PBEsol predicts that monoclinic In-Sn compound In₅Sn₆ (space group C2/m) has a cell volume per atom of 26.9 A^3/atom.
PET-MAD-S 1.6 (machine-learned potential) gives an antimony atom occupying a silicon lattice site in tetragonal strontium aluminum silicide (SrAl₃Si) (space group I4mm) (sublattice concentration 1/5) an energy of substitution of 0.17 eV.
HISS predicts that the (010) surface of In5P2As2Sb (space group Cm) (6.5 Å film) has a computed direct band gap of 1.610 eV.
MS0 gives a neutral chromium monovacancy in tetragonal chromium cobalt arsenide (CrCo₅As) (space group P4/mmm) (28-atom supercell, referenced to the pure elements) (remark: doubtful: it includes the strain energy of another functional's geometry) a defect formation enthalpy ΔHf of 2.91 eV.